Calculated properties

HSE06 on r2SCAN geometries predicts that an In atom (neighbours O at 2.08, 2.12, 2.13, 2.27, 2.34 and 2.38 Å; H at 2.12 Å; nearest metal Ga at 3.07 Å; 2.12 Å from the defect) at interstitial H (charge 0; as H on metal; nearest metals In at 2.1 Å, Ga at 2.7 Å, In at 2.8 Å, In at 3.2 Å and Ga at 3.2 Å) in amorphous In-Ga oxide (In:Ga = 2:1) (remark: a learned potential made the glass; the structure isn't a minimum in HSE06; this form is never the stable one in HSE06) has a net s spin on the atom (in its PAW sphere) of -0.006 electrons, a net p spin on the atom (in its PAW sphere) of 0.002 electrons and a net d spin on the atom (in its PAW sphere) of 0.010 electrons.